First-principles data

1. AgKH3 (I4/mmm, #139): HSEsol computed bandgap energy 0.89 eV
2. AlIn3ScN5 (Imm2, #44), +1% (001) biaxial strain: LDA computed bandgap energy 0.72 eV
3. Cd3Hg5O8 (P1): HSE06+D3(BJ) computed bandgap energy 1.58 eV
4. ordered In0.8Al0.2As (Cm, #8): PBEsol computed bandgap energy 0.00 eV
5. Mo3ZrS8 (Imm2, #44), -2% (010) biaxial strain: rev-vdW-DF2 computed bandgap energy 0.00 eV
6. cubic Laves phase W2Hf: HSE06 computed bandgap energy 0.00 eV
7. InAgAuCu (F-43m, #216), keeping the PdAuAgIn lattice: r2SCAN computed bandgap energy 0.00 eV
8. OsUB4 (Cmmm, #65): PBEsol computed bandgap energy 0.00 eV